Computed values

CsGaTe2 (I-42d); hybrid DFT (HSE06); calculated band gap: 2.07 eV
AgCuPdO2 (P1); DFT (r2SCAN); calculated band gap: 0.00 eV
BaSrNi$_2$O$_4$ (I4/mmm, #139); DFT (r2SCAN); calculated band gap: 0.00 eV
Ba$_2$OsC$_2$ (Fmmm, #69); DFT (r2SCAN); calculated band gap: 0.00 eV